Computed values

We ran r2SCAN+U on LiYCoF6 (space group P42nm) and found that its energy of formation is -3.42 eV/atom.

We ran r2SCAN+SOC on CuScOS (space group P4/nmm) and found that its valence spin splitting is 0.00 meV, its valence spin splitting coefficient α is 0.00 eV Å, its conduction spin splitting is 0.00 meV and its conduction spin splitting coefficient α is 0.00 eV Å.

When MgRu3Si2 (space group P4/mmm) is calculated with DFT (r2SCAN), the resistivity times mean free path along worst axis is 15.2 ×10⁻¹⁶ Ω m².

When Mg2InOsO6 (space group R3) is calculated with DFT (r2SCAN), the energy of formation is -2.03 eV/atom.